Simulation summary

PdPtTe₂ in R3m | PBEsol | phonon-limited resistivity at 300 K along the best direction 12.65 μΩ cm | ratio of the highest to the lowest resistivity by direction 1.92 | phonon-limited resistivity at 77 K by Ziman's formula 3.18 μΩ cm | rise of the phonon-limited resistivity with temperature at 300 K 0.34 % per K | Drude lifetime of the electrons at 300 K 8.1 fs | plasma energy in PBEsol 6.32 eV
Ba₂Au₃Zn in P-6m2 | PBEsol | phonon-limited resistivity at 300 K along the best direction 40.15 μΩ cm | ratio of the highest to the lowest resistivity by direction 1.90 | phonon-limited resistivity at 77 K by Ziman's formula 10.86 μΩ cm | rise of the phonon-limited resistivity with temperature at 300 K 0.34 % per K | Drude lifetime of the electrons at 300 K 7.3 fs | plasma energy in PBEsol 3.74 eV
NbPSe in Immm | r²SCAN | phonon-limited resistivity at 300 K along the best direction 44.60 μΩ cm
Zn2AlSiP4 in I-42m | PBEsol | phonon-limited resistivity at 300 K along the best direction 35.88 μΩ cm | ratio of the highest to the lowest resistivity by direction 1.51 | phonon-limited resistivity at 77 K by Ziman's formula 6.08 μΩ cm | rise of the phonon-limited resistivity with temperature at 300 K 0.38 % per K | Drude lifetime of the electrons at 300 K 11.5 fs | plasma energy in PBEsol 3.25 eV
1T-titanium ditelluride in P-3m1 | r²SCAN | phonon-limited resistivity at 300 K along the best direction 62.66 μΩ cm | ratio of the highest to the lowest resistivity by direction 7.56 | phonon-limited resistivity at 77 K by Ziman's formula in r2SCAN 15.27 μΩ cm | rise of the phonon-limited resistivity with temperature at 300 K in r2SCAN 0.354 % per K | Drude lifetime of the electrons at 300 K in r2SCAN 9.8 fs | plasma energy in r2SCAN 2.38 eV
Ta₂CrOs in Fm-3m | PBEsol | phonon-limited resistivity at 300 K along the best direction 7.86 μΩ cm | ratio of the highest to the lowest resistivity by direction 1.00 | phonon-limited resistivity at 77 K by Ziman's formula 0.93 μΩ cm | rise of the phonon-limited resistivity with temperature at 300 K 0.38 % per K | Drude lifetime of the electrons at 300 K 39.6 fs | plasma energy in PBEsol 3.96 eV
La₂RhSn₄ in Amm2 | r²SCAN | phonon-limited resistivity at 300 K along the best direction 56.39 μΩ cm | ratio of the highest to the lowest resistivity by direction 3.11 | phonon-limited resistivity at 77 K by Ziman's formula in r2SCAN 18.01 μΩ cm | rise of the phonon-limited resistivity with temperature at 300 K in r2SCAN 0.342 % per K | Drude lifetime of the electrons at 300 K in r2SCAN 5.3 fs | plasma energy in r2SCAN 3.36 eV
NiCuAl₃ in P3m1 | PBEsol | phonon-limited resistivity at 300 K along the best direction 4.44 μΩ cm | ratio of the highest to the lowest resistivity by direction 1.33 | phonon-limited resistivity at 77 K by Ziman's formula 0.47 μΩ cm | rise of the phonon-limited resistivity with temperature at 300 K 0.40 % per K | Drude lifetime of the electrons at 300 K 31.5 fs | plasma energy in PBEsol 5.66 eV
ThPtAu in I4/mmm | PBEsol | phonon-limited resistivity at 300 K along the best direction 13.84 μΩ cm | ratio of the highest to the lowest resistivity by direction 1.72 | phonon-limited resistivity at 77 K by Ziman's formula 3.57 μΩ cm | rise of the phonon-limited resistivity with temperature at 300 K 0.34 % per K | Drude lifetime of the electrons at 300 K 14.3 fs | plasma energy in PBEsol 4.62 eV
Ca2Pt in Fm-3m | PBEsol | phonon-limited resistivity at 300 K along the best direction 12.36 μΩ cm | ratio of the highest to the lowest resistivity by direction 1.00 | phonon-limited resistivity at 77 K by Ziman's formula 2.39 μΩ cm | rise of the phonon-limited resistivity with temperature at 300 K 0.35 % per K | Drude lifetime of the electrons at 300 K 57.4 fs | plasma energy in PBEsol 2.63 eV
δ′-Ti2N in I41/amd | r²SCAN | phonon-limited resistivity at 300 K along the best direction 34.99 μΩ cm
Na₃Ir₄Sb₄ in I-43m | PBEsol | phonon-limited resistivity at 300 K along the best direction 51.59 μΩ cm | ratio of the highest to the lowest resistivity by direction 1.00 | phonon-limited resistivity at 77 K by Ziman's formula 10.13 μΩ cm | rise of the phonon-limited resistivity with temperature at 300 K 0.35 % per K | Drude lifetime of the electrons at 300 K 13.5 fs | plasma energy in PBEsol 2.65 eV